crystal; case; theory; remark; activation barrier for ferroelectric switching [meV per formula unit]; energy difference between the reversed and initial states at fixed dopant positions [meV per formula unit]; ½ΔP on switching, c-axis component [μC/cm2]
Pca21 HfO2 with N replacing 3.12% of the anions and H replacing 3.12% of the anions; shift-across path via Pbcm (O crosses the cation planes), homogeneous reversal, Hf32O60N2H2 cell, zero stress; LDA; not checked against measurements; 159.7; 13.9; 66.1